## α-cristobalite SiO₂(101) slab bearing 4.9 single silanols (≡Si-OH) per square nanometer of surface, band of the O-H stretch of OH bonded to Hf and Si (one mode per cell) at the reacting site before the step O-HfCl(OH)2* + H2O → O-Hf(OH)3* + HCl (earlier: HfCl4 binds at O-H and loses Cl as HCl, then H2O replaces the grafted group's Cl with OH, releasing HCl (twice)), 1.6 nm² cell
r2SCAN+rVV10 results
average bond length for the stretching mode: 0.970 angstrom
longitudinal interatomic force constant (Cartesian IFC) of the bond: 46.0 eV/Å²

## Ru(0001) with no preadsorbed species, band of the antisymmetric C-H stretch of CH3 bonded to N (the 2nd highest in wavenumber of 3 such; 7 modes per cell) at the reacting site after the step Ta(NMe2)5 → Ta(NMe2)4* + NMe2*, 1.0 nm² cell
r2SCAN+rVV10 results
remark: the product may have lower forms
average bond length for the stretching mode: 1.099 angstrom
longitudinal interatomic force constant (Cartesian IFC) of the bond: 27.4 eV/Å²

## β-Si₃N₄(0001) with surface densities of 6.0 nm⁻² for NH₂ and 6.0 nm⁻² for NH, band of the antisymmetric Si-N stretch of NH bonded to two Si (one mode per cell) at the reacting site before the step N-H* + Si(nPr)Cl3 → N-Si(nPr)Cl2* + HCl, 1.5 nm² cell
GGA-PBEsol results
average bond length for the stretching mode: 1.718 angstrom